First-principles data

Crystal	Symmetry	System	Theory	Remark	Result
orthorhombic ordered EuMg0.5Zn0.5Al3	C222, #21	-	PET-OMat-S (machine-learned potential)	-	transverse speed of sound in a polycrystal 2.894 km/s; elastic Debye temperature 342.1 K
tetragonal La2Ag3GaAl4	P-4m2, #115	Cd_Ga defect, 1 in 4	DFT-LDA	doubtful: it includes the strain energy of another functional's geometry	substitution energy 0.5 eV
monoclinic CuSe2Cl	P21/c, #14	freestanding sheet, 5 layers	rVV10	-	mean electron mass 0.89 m_e
monoclinic La4GeSb	P21/m, #11	(001) surface, 8.6 Å film	hybrid DFT (HSE06)	-	work function 3.5 eV